| Compound | System | Method | Remark | Result |
|---|---|---|---|---|
| Si(001)-(2×1) with all other surface sites capped by H | reaction GeH4(g) → GeH3* + H* (dissociative adsorption) at the two atoms of one dimer (bare Si and bare Si), periodic surface cell, 2.36 nm² | HSE06-D3(BJ)//r²SCAN+rVV10 | not checked against measurements | adsorption energy before reaction (negative if bound) -0.43 eV; reaction energy (from the separated reactants to the product) -2.59 eV |
| α-quartz SiO2(0001) with 9.7 F per nm² | etch step (*O)2SiF2 + ClF3(g) → (*O)SiF3 + *OClF2 (ClF3 breaking the Si-O back bond), 1.44 nm^2 surface supercell | RPBE//r²SCAN+rVV10 | not checked against measurements | adsorption energy before reaction (negative if bound) 0.16 eV |